Computed values

r2SCAN+rVV10 gives BaSrBi3 (Pnna) a shear modulus of 17 GPa and a Young's modulus of 45 GPa.
r2SCAN+rVV10 gives Al2 As1 Bi1 (P$\bar{4}$m2, No. 115) a shear modulus of 34 GPa and a Young's modulus of 85 GPa.
r2SCAN+rVV10 gives Sb2 Sn1 Te4 (R$\bar{3}$m, No. 166) a shear modulus of 23 GPa and a Young's modulus of 55 GPa.
PBEsol predicts that Ni1 Pd1 Si2 (P2$_1$/m, No. 11) has a shear modulus of 71 GPa and a Young's modulus of 189 GPa.
r2SCAN+rVV10 gives Al1 C3 Y3 (Pmma, No. 51) a shear modulus of 55 GPa and a Young's modulus of 138 GPa.
r2SCAN+rVV10 gives aluminum monoselenide (R3m, No. 160) a shear modulus of 19 GPa and a Young's modulus of 47 GPa.
r2SCAN+rVV10 gives double perovskite Sr$_2$ScSbO$_6$ (P2$_1$/c, No. 14) a shear modulus of 89 GPa and a Young's modulus of 226 GPa.
r2SCAN predicts that DyBi3O6 (R-3) has a shear modulus of 33 GPa and a Young's modulus of 83 GPa.